Computed values

bare W(110) surface, reaction Hf(OtBu)4 → C16H35HfO4* + H* (by C-H scission; Hf(OtBu)4 = tetrakis(tert-butoxo)hafnium) at a full inhibitor layer of ethanol (bound by EtOH → C2H5O* + ½ H2; 6.7 per nm²), less one molecule per cell,, 1.48 nm² cell, gas at 10 Pa by transition-state theory on optB88-vdW//r2SCAN+rVV10 (remark: not checked against measurements; an unconfirmed saddle; the inhibitors move aside, over an unknown barrier; the reference layer relaxed to a lower form; with estimated vibrations) → Arrhenius parameter Ea for the rate constant from the adsorbed state at 250 °C 2.05 eV, log10 of the rate constant from the adsorbed state in s⁻¹ at 250 °C -10.0, log10 of the back-reaction rate constant in s⁻¹ at 250 °C 6.2, lg of the reactive collision probability at the surface at 250 °C -20.4
gas-phase reaction Ge2H6 → GeH2(GeH3) + H by r2SCAN-D4//PBE0-D3(BJ) → bond-breaking enthalpy at 298 K 333.1 kJ/mol
CH3CHCH adsorbed on the Al-terminated RuAl(100) surface by rev-vdW-DF2 → Bader charge on the adsorbate (net) -0.82 e, ΔΦ upon adsorption (1 adsorbate per 1.07 nm²) 0.24 eV, highest unscaled harmonic adsorbate frequency ω_max 3009 cm-1
chlorinated α-Al2O3(0001), with 5.1 terminal Cl and 5.1 bridging OH per nm² by PBEsol ΔSCF on r2SCAN+rVV10 geometries (remark: its lab check passed, but had no case like this; its calibration, in a metal, may not carry over) → bulk-like Al 2p3/2 binding energy at about 6 Å depth (vacuum-level reference, calibrated using one measured line) 80.93 eV
gaseous MoF2Cl2⁺, doublet, cation of: dichlorodifluoromolybdenum by ωB97X-D3(BJ) → Mo–F distance (center to ligand) 1.774 Å, Mo–Cl distance (center to ligand) 2.150 Å, Cl-Mo-Cl bond angle 105 degrees, Cl–Mo–F valence angle 106 degrees, F-Mo-F bond angle 126 degrees
monoclinic HfO2 (P21/c), La on Hf's site next to a vacancy of O, charge 0, spin 1/2, on the O site with 3 Hf at a mean 2.08 Å, about C1 symmetry, nucleus: Hf with 6 O at 2.06 to 2.17 Å, with the most spin by HSE06 (remark: hardly checked against measurements for such a metal; the orbital term is left out, and may be large; the isotropic part lacks core polarization) → principal component of A(¹⁷⁷Hf) with the smallest absolute value 146 MHz, ¹⁷⁷Hf A-tensor eigenvalue of intermediate magnitude 152 MHz, ¹⁷⁷Hf HFC principal value Aii (greatest in magnitude) 187 MHz
clean (0001) surface of ruthenium in comparison with amorphous HfO2 bearing 6.7 OH per square nanometer, initial uptake of (cyclopentadienyl)tris(dimethylamido)hafnium after the inhibitor bis(dimethylamino)dimethylsilane (100 Pa; a full layer wherever it stays), precursor at 10 Pa by transition-state theory on optB88-vdW//r2SCAN+rVV10 (no better than guessing on published processes) (remark: r2SCAN+rVV10 missed its lab check on sticking probabilities; first steps on ideal surfaces, not a film's selectivity; one patch of a glass that a learned potential made; this approach missed its lab check on selectivity; uptake on HfO2 is rough; uptake on Ru(0001) may be too high) → log10 of the ratio of the uptake rate on Ru(0001) to that on HfO2 at 150 °C 11.7, log10 of the ratio of the uptake rate on Ru(0001) to that on HfO2 at 250 °C 9.5, log10 of the ratio of the uptake rate on Ru(0001) to that on HfO2 at 350 °C 8.0
Mo(C6H6)(CO)* → Mo(C6H6)* + CO* on Mo(110) precovered with 8.0 O atoms/nm², 1.12 nm² cell by RPBE//rev-vdW-DF2 (remark: this method puts whole depositions too far uphill; the layer rearranges into a higher form than its reference, and a lower one may exist) → reaction energy E_rxn, non-interacting separate adsorbates 0.35 eV
gaseous Ca(OH)2, name: dihydroxocalcium by ωB97X-D3(BJ) → Ca–O distance (center to ligand) 2.040 Å, O-Ca-O bond angle 179 degrees
a-In–Ga–Zn–O with cation ratio In:Ga:Zn = 4:1:1, In atom (bonded to 5 O; 3.54 Å from the defect) at interstitial H (charge -1; as a hydroxyl; nearest metals Ga at 2.5 Å, Zn at 2.7 Å, In at 2.7 Å, Zn at 3.1 Å and In at 3.2 Å) by r2SCAN (remark: such values missed their lab check, which had only other elements; a learned potential made the glass; it may ionize in a larger cell; metals trap two of the electrons, and in HSE06 such forms are almost never as stable as charge +1) → ¹¹⁵In quadrupolar coupling constant C_Q -238 MHz, quadrupole asymmetry parameter η 0.84
gas-phase dissociative ionization e⁻ + SiMe4 → SiMe3⁺ + CH3 + 2 e⁻ by B2GP-PLYP-D3(BJ)//ωB97X-D3(BJ) (remark: not checked against measurements) → thermodynamic energy threshold E_thr at 0 K 10.01 eV
a-Si3N4 with 4.3 NH2/nm² and 4.3 NH/nm², N atom (bonded to 2 C and Zr; one of 2 alike) of intact adsorbed ZrCp(NMe2)3, coverage 0.86 per nm² by PBEsol ΔSCF on r2SCAN+rVV10 geometries (remark: its lab check passed, but had no case like this; one small patch, and a learned potential made the glass; the surface is metastable, as it has a lower form; partly dissociated, with a bond stretched by over 18%; a bond of the surface opens) → BE(N 1s) relative to E_vac of the surface prior to adsorption (single-line experimental calibration) 402.49 eV, N 1s CLS relative to the substrate component 1.32 eV
(2×1)-reconstructed Ge(100) surface with each dimer atom capped by a single H, band of the N-C stretch of CH3 bonded to N (mixed with the skeletal bend at Hf bonded to Ge and three N; N-C stretch of CH2 bonded to C and N; the higher in wavenumber of 2 such; one mode per cell) at the reacting site after the step Ge-H* + Hf(NEtMe)4 → Ge-Hf(NEtMe)3* + HNEtMe, 1.3 nm² cell by r2SCAN+rVV10 (remark: the product may have lower forms) → harmonic wavenumber 1150 cm-1
gas-phase dissociative ionization e⁻ + SiMe3(StBu) → SiMe2(StBu)⁺ + CH3 + 2 e⁻ by PBE0-D3(BJ)//ωB97X-D3(BJ) (remark: not checked against measurements) → thermodynamic energy threshold E_thr at 0 K 9.52 eV
the gas-phase dissociation OSiMe3 → Si(O)Me2 + CH3, parent molecule: trimethylsiloxyl radical by B2GP-PLYP-D3(BJ)//ωB97X-D3(BJ) (remark: not checked against measurements) → bond strength (BDE, 0 K) 0.93 eV
Pt(111) with 0.9 F per nm² on its terrace, etch step *PtF + *F → PtF2(g) (the Pt is an adatom, and takes F from the terrace), 1.07 nm² cell by r2SCAN+rVV10 (remark: its electronic state is in doubt) → interatomic Pt-F distance in the activated complex (bond made by the reaction) 2.00 Å, interatomic Pt-F distance in the activated complex (bond cleaved by the reaction) 2.71 Å, lower bound on the imaginary frequency of the transition state 40 cm-1
the gas-phase ligand exchange TiF4 + Al(CH3)3 → Ti(CH3)F3 + Al(CH3)2F by transition-state theory with Eckart tunneling on r2SCAN-D4//ωB97X-D3(BJ) (remark: not checked against measurements; overstated, as the saddle lies below the reactants) → log10 k at 100 °C (high-pressure limit, k in cm³ molecule⁻¹ s⁻¹) -9.6, log10 k at 200 °C (high-pressure limit, k in cm³ molecule⁻¹ s⁻¹) -10.1, log10 k at 300 °C (high-pressure limit, k in cm³ molecule⁻¹ s⁻¹) -10.6, log10 k at 400 °C (high-pressure limit, k in cm³ molecule⁻¹ s⁻¹) -11.1
Ru(0001) with adsorbed NH2N by rev-vdW-DF2 (remark: this method missed its lab check) → formation energy (reference species: NH3(g), H2(g)) 0.47 eV
the aqueous cleavage of the Si-C bond of Si(OH)3-CH2SiH3 (a cluster model of SiC or SiCO) by acid hydrolysis with H3O⁺, 4 further explicit waters, etchant at 1 mol/L, direct path with no adduct by PBE0-D3(BJ)/SMD//B3LYP-D4 (remark: this method missed its lab check; probably too high, as the hydronium must stay beside the bond) → Gibbs free energy of activation ΔG‡ at 25 °C for the greatest climb from the reactants or any previously reached minimum 151.2 kJ/mol, per-bond log10 TST rate (rate in s⁻¹) for 1 M etchant at T = 25 °C -13.7
anatase TiO2(101) after O-to-Br exchange of 1.7 O atoms/nm² (2 Br per O removed), starting from the clean surface, 1.16 nm² cell by rev-vdW-DF2//r2SCAN+rVV10 → vacuum-level shift ΔE_vac from the unmodified surface, with the slab-interior potential as reference 0.61 eV
a-In–Ga–Zn–O with cation ratio In:Ga:Zn = 1:4:1, Ga atom (neighbours O at 1.82, 1.83 and 1.91 Å; nearest metal Ga at 3.07 Å; 1.82 Å from the defect) with the most spin in its sphere at an O vacancy (charge +1; the missing O was bonded to 1 Ga and 2 Zn; nearest metals Ga at 1.8 Å, Zn at 2.0 Å, Zn at 2.3 Å, Ga at 3.2 Å and Ga at 3.5 Å) by HSE06 on r2SCAN geometries (remark: not checked against measurements; a learned potential made the glass; this method's Ga and In couplings were 30 to 70% too small in two measured radicals; the isotropic part lacks core polarization; this form is never the stable one in HSE06) → Ga-69 isotropic HFCC 1936 MHz, smallest-magnitude principal value of the ⁶⁹Ga hyperfine tensor 1870 MHz, gallium-69 principal hyperfine parameter A of intermediate magnitude 1871 MHz, principal value of A(⁶⁹Ga) with the largest magnitude 2067 MHz
wurtzite beryllium oxide (P63mc), P_{Be} center, charge +3, no free-carrier scattering, 1e20 defects/cm³, averaged over directions by HSE06 (partly with r2SCAN force constants) + T-matrix and Boltzmann transport (remark: the same calculation in r2SCAN missed its lab check on dopants that give free carriers; the defect's scattering is probably a little low; from a small supercell, whose images affect the defect strongly; the force constants are rough) → LTC at 300 K with a 20 nm boundary MFP 37.6 W/mK, LTC at 300 K with a 100 nm boundary MFP 70.8 W/mK, LTC at 300 K with a 1000 nm boundary MFP 112 W/mK
splitting of Ti(NH2)Cl4* into TiCl4* + NH2* on the mixed nitrogen/titanium-terminated TiN(100) surface by RPBE//rev-vdW-DF2 (remark: this method puts whole depositions too far uphill) → reaction energy E_rxn, non-interacting separate adsorbates 0.00 eV
hydroxylated monoclinic ZrO2(-111), with 4.5 bridging OH per nm², reaction O-H* + Hf(NEtMe)4 → O-Hf(NEtMe)3* + HNEtMe (Hf(NEtMe)4 = tetrakis(ethylmethylamido)hafnium), 1.33 nm² cell by rev-vdW-DF2//r2SCAN+rVV10 (remark: not checked against measurements) → ΔEr for forming the adsorbed products from the non-interacting reactants -3.88 eV, reaction energy including product desorption, relative to the separated reactants -2.66 eV, desorption energy of the gaseous by-product 1.22 eV
aqueous cleavage of the Si-O bond of Si(CH2SiH3)(OH)2-OSiH3 (a cluster model of a low-k film or a silane's monolayer) by H3PO4, 3 further explicit waters, etchant at 1 mol/L, associative path by PBE0-D3(BJ)/SMD//B3LYP-D4 (remark: this method missed its lab check; the change with temperature is unreliable) → per-bond log10 TST rate (rate in s⁻¹) for 1 M etchant at T = 80 °C -0.6, per-bond log10 TST rate (rate in s⁻¹) for 1 M etchant at T = 160 °C -0.3
reaction Rh(cod)* → Rh(cyclo[CCH2CH2CHCHCH2CH2CH])* + H* on Rh(211), cod: 1,5-cyclooctadiene by rev-vdW-DF2 (remark: this method puts whole depositions too far uphill) → reaction energy E_rxn, non-interacting separate adsorbates -0.23 eV
non-crystalline In-Zn oxide of metal composition In:Zn = 1:3, O atom (of a hydroxyl; neighbours Zn at 1.98 Å (which has 4 O), In at 2.17 Å (5 O), Zn at 2.33 Å (5 O); H at 0.996 Å; 1.0 Å from the defect) at interstitial H (charge +1; as a hydroxyl; nearest metals Zn at 2.5 Å, In at 2.6 Å, Zn at 2.6 Å, Zn at 2.6 Å and Zn at 2.6 Å), 1 eV broadening, energy scale calibrated to ZnO's measured peak by r2SCAN with half a core hole (remark: not checked against measurements; a learned potential made the glass) → O K-edge absorption cross section at the 1st of 2 peaks 1.07 Mb, peak absorption cross section at the oxygen K edge (2nd peak out of 2) 1.54 Mb
neutral Si atom interacting with a neutral As atom in vacuum, lowest electronic state found, relative to the separate atoms by scalar-relativistic r2SCAN (remark: not checked against measurements) → interatomic potential energy U(r) at r = 0.2 Å 8778.0 eV, interatomic potential energy U(r) at r = 0.25 Å 5489.6 eV, interatomic potential energy U(r) at r = 0.3 Å 3571.3 eV, interatomic potential energy U(r) at r = 0.35 Å 2411.8 eV, interatomic potential energy U(r) at r = 0.4 Å 1695.9 eV, interatomic potential energy U(r) at r = 0.45 Å 1236.9 eV
bixbyite indium oxide (Ia-3), V_{In}-Sn_{In}, charge -1, spin 1/2, on the In site with 6 O at a mean 2.18 Å and the In site with 6 O at a mean 2.19 Å, about C1 symmetry, nucleus: O with 3 In at 2.10 to 2.13 Å, 3.04 Å from the atom with the most spin by HSE06 (remark: this charge is never the stable one) → smallest-magnitude principal value of the ¹⁷O hyperfine tensor -2.90 MHz, principal component of A(¹⁷O) with the second-largest magnitude -2.94 MHz, oxygen-17 hyperfine interaction tensor eigenvalue farthest from zero -23.1 MHz, core-polarisation term of the isotropic ¹⁷O HFCC 5.69 MHz
titanium (P63/mmc), densely packed steps that alternate between A and B on the (0001) facet, unreconstructed, one layer high, from the vicinal (01-19) surface with terraces 11.3 Å wide, mean of two alternating steps by PBEsol → drop in ledge energy per repeat length on geometry optimization 59 meV, additional missing neighbours per period along the step compared with the terraces (within 3.41 Å) 2, step-edge repeat length 2.90 Å, step height 2.30 Å
the first transition state in the aqueous cleavage of the Si-O bond of SiH(OH)2-OSiH3 (a cluster model of hydrogen silsesquioxane) by acid hydrolysis with H3O⁺, 3 further explicit waters, etchant at 1 mol/L, associative path; at this point: Si-O forms and H transfer by B3LYP-D4/C-PCM → Si-O bond distance (bond to the leaving group) 1.807 Å, imaginary frequency magnitude 304 cm-1, d(Si–O) of the forming bond 1.988 Å, angle between the forming bond and the leaving-group bond 175 degrees
silicon carbide (F-43m), perfect 0° (screw) dislocation, Burgers vector 1/2⟨110⟩, line along ⟨110⟩, core structure: glide set, reconstructed with a double period, dipole array with cores 15 Å apart by r2SCAN (remark: not checked against measurements) → dislocation core energy with the core cutoff radius set to b 1.019 eV/Å, dislocation energy per unit length, including core and elastic contributions 1.999 eV/Å, Kb²/4π 0.899 eV/Å, ΔV/L of the dislocation 2.1 Å³/Å